Computed values

At the PBEsol level, Co (Fm-3m, no. 225) (in tension along [110], other stresses relaxed) shows a tensile stress (true) at 1% extension of 3.07 GPa, a tensile stress (true) at 2.5% extension of 6.85 GPa and a tensile stress (true) at 5% extension of 11.4 GPa. At the r2SCAN level, interstitial H next to interstitial H in BN (F-43m) (charge 0, C3v symmetry, atom: the defect's H nearest to N, with 1 N and 1 B as neighbours) shows a N-H-B angle of 178 deg, a d(H···N) to the closest acceptor that N–H points towards of 2.03 Å, a N···N distance to the nearest acceptor that the N–H bond points toward of 2.8 Å and a N-H···N angle to the nearest acceptor that the N-H bond points toward of 133 deg.